Computed values

Crystal  Symmetry  Theory  Formation energy from the elements [eV/atom]  measured
hexagonal NbCuAg  P6̄m2, no. 187  r²SCAN  0.18  -
hexagonal Pt₄Ga₃Ge₄  P6₃mc, no. 186  r²SCAN  -0.47  -
orthorhombic nitrosyl fluoride (NOF)  P2₁2₁2₁, no. 19  r²SCAN+rVV10  -0.51  -
tetragonal MgZn₂Be₂Te₅  P4̄m2, no. 115  SCAN  -0.53  -
In23RuAs7Te24Se  Cm  r²SCAN+rVV10  -0.36  -
triclinic Ba₂₄HgHf₅O₃₄(O₂)  P1, no. 1  r²SCAN0  -2.95  -
Sc6AsTe7I7  P321  r²SCAN+D4  -1.24  -
monoclinic In₄SnBi₂Te  Cm, no. 8  r²SCAN+rVV10  -0.07  -
AcSCl  Pnma  r²SCAN+rVV10  -2.74  -
Mg8Cd8Zn15PtTe32  P-4  HSEsol  -0.64  -
trigonal Ni₃InSn₄Sb  P3̄m1, no. 164  r²SCAN  -0.14  -
monoclinic SrV₂F₁₂  P2₁, no. 4  r²SCAN+U+rVV10  -3.10  -
tetragonal LaAl₃Te₆  I422, no. 97  r²SCAN  -0.87  -
orthorhombic lanthanum yttrium sulfide (LaYS₃)  Ibca, no. 73  HSE  -2.36  -
orthorhombic BaLa₂O₄  Cmcm, no. 63  r²SCAN  -3.41  -
Mg16TeSe12S3  P63/mmc  r²SCAN  -1.44  -
TlAgZn14S16  Cm  r²SCANh  -0.91  -
Hf3AlC2  R-3m  r²SCAN  -0.89  -
orthorhombic CsYMgTe₃  Cmcm, no. 63  r²SCAN+rVV10  -1.47  -
monoclinic vanadium sesquioxide (V₂O₃)  P2/c, no. 13  r²SCAN  -2.57  V2O3 (R-3c): formation enthalpy -1238 kJ/mol, or -2.566 eV/atom (298 K)
monoclinic aluminum tantalate (AlTaO₄)  C2/m, no. 12  r²SCAN+rVV10  -3.24  -
orthorhombic rhodium phosphate (RhPO₄)  Imma, no. 74  r²SCAN  -1.72  -
orthorhombic BaCdSiTe₄  Ama2, no. 40  r²SCAN+rVV10  -0.82  -
monoclinic RbNaLiTlF₆  C2/c, no. 15  r²SCAN  -2.61  -
tetragonal SrSc₃InO₂  P4/nmm, no. 129  r²SCAN  -1.96  -
InGeI3  Pnma  r²SCAN+rVV10  -0.39  -
rhombohedral Ti₂PSe₂  R3̄m, no. 166  r²SCAN  -1.29  -
orthorhombic Rb₂ZnMn₂Se₄  Ibam, no. 72  r²SCAN  -1.17  -
TiTaReAg  P4/nmm  r²SCAN  -0.10  -
hexagonal SrGd₃YSi₃O₁₃  P6₃, no. 173  r²SCAN  -3.54  -
tetragonal HfZrGe₂SbTe  P4/nmm, no. 129  r²SCAN+rVV10  -0.74  -
monoclinic Bi₄HgW₃O₁₆  Cc, no. 9  r²SCAN  -1.80  -